Ca$_{2}$MgAs$_{2}$ in Cmc2$_{1}$, free carriers (electrons)
functional: HSE06 + SOC
peak relaxation-time-normalized power factor at 300 K with S at least 100 μV K⁻¹ in absolute value: 4.1 ×10¹⁰ W/(m K² s)
peak relaxation-time-normalized power factor at 600 K with S at least 100 μV K⁻¹ in absolute value: 11 ×10¹⁰ W/(m K² s)
peak relaxation-time-normalized power factor at 900 K with S at least 100 μV K⁻¹ in absolute value: 26 ×10¹⁰ W/(m K² s)

SrNb$_{4}$O$_{11}$ in P6$_{3}$22, mobile holes (h⁺)
functional: r2SCAN + SOC
(PF/τ)_max (300 K): 14 ×10¹⁰ W/(m K² s)
(PF/τ)_max (600 K): 25 ×10¹⁰ W/(m K² s)
(PF/τ)_max (900 K): 26 ×10¹⁰ W/(m K² s)

Ba$_{3}$Mg$_{2}$Cu$_{2}$P$_{4}$ in P$\bar{3}$m1, free carriers (electrons)
functional: HSE06 + SOC
(PF/τ)_max (300 K): 10 ×10¹⁰ W/(m K² s)
(PF/τ)_max (600 K): 32 ×10¹⁰ W/(m K² s)
(PF/τ)_max (900 K): 59 ×10¹⁰ W/(m K² s)

zinc-blende CdSe in F$\bar{4}$3m, mobile holes (h⁺)
functional: HSE06 + SOC
(PF/τ)_max (300 K): 6.5 ×10¹⁰ W/(m K² s)
(PF/τ)_max (600 K): 23 ×10¹⁰ W/(m K² s)
(PF/τ)_max (900 K): 49 ×10¹⁰ W/(m K² s)

K$_{2}$(OH)Br in P2$_{1}$/m, mobile holes (h⁺)
functional: r2SCAN + SOC
remark: The holes are so heavy that they may hop rather than move in bands, which the calculation assumes
(PF/τ)_max (300 K): 6.2 ×10¹⁰ W/(m K² s)
(PF/τ)_max (600 K): 5.8 ×10¹⁰ W/(m K² s)
(PF/τ)_max (900 K): 4.9 ×10¹⁰ W/(m K² s)

Cu$_{2}$ZnGeTe$_{4}$ in I$\bar{4}$2m, mobile holes (h⁺)
functional: HSE06 + SOC
(PF/τ)_max (300 K): 4.3 ×10¹⁰ W/(m K² s)
(PF/τ)_max (600 K): 15 ×10¹⁰ W/(m K² s)
(PF/τ)_max (900 K): 32 ×10¹⁰ W/(m K² s)

LaScMoO$_{6}$ in P312, free carriers (electrons)
functional: HSE06 + SOC
(PF/τ)_max (300 K): 7.5 ×10¹⁰ W/(m K² s)
(PF/τ)_max (600 K): 15 ×10¹⁰ W/(m K² s)
(PF/τ)_max (900 K): 17 ×10¹⁰ W/(m K² s)

BaHfV$_{2}$O$_{8}$ in P$\bar{3}$m1, mobile holes (h⁺)
functional: r2SCAN + SOC
(PF/τ)_max (300 K): 8.2 ×10¹⁰ W/(m K² s)
(PF/τ)_max (600 K): 24 ×10¹⁰ W/(m K² s)
(PF/τ)_max (900 K): 34 ×10¹⁰ W/(m K² s)

Sr$_{2}$PdF$_{6}$ in Cmce, free carriers (electrons)
functional: HSE06 + SOC
remark: The electrons are so heavy that they may hop rather than move in bands, which the calculation assumes
(PF/τ)_max (300 K): 3.3 ×10¹⁰ W/(m K² s)
(PF/τ)_max (600 K): 1.9 ×10¹⁰ W/(m K² s)
(PF/τ)_max (900 K): 1.3 ×10¹⁰ W/(m K² s)

CuGaSeS in I212121, holes
functional: HSE06 + SOC
(PF/τ)_max (300 K): 13 ×10¹⁰ W/(m K² s)
(PF/τ)_max (600 K): 44 ×10¹⁰ W/(m K² s)
(PF/τ)_max (900 K): 73 ×10¹⁰ W/(m K² s)

SrMg2N2 in P-3m1, holes
functional: r2SCAN + SOC
(PF/τ)_max (300 K): 29 ×10¹⁰ W/(m K² s)
(PF/τ)_max (600 K): 78 ×10¹⁰ W/(m K² s)
(PF/τ)_max (900 K): 110 ×10¹⁰ W/(m K² s)

ordered Hg$_{0.25}$Cd$_{0.75}$S in Pmn2$_{1}$, free carriers (electrons)
functional: HSE06 + SOC
(PF/τ)_max (300 K): 1.6 ×10¹⁰ W/(m K² s)
(PF/τ)_max (600 K): 4.3 ×10¹⁰ W/(m K² s)
(PF/τ)_max (900 K): 7.7 ×10¹⁰ W/(m K² s)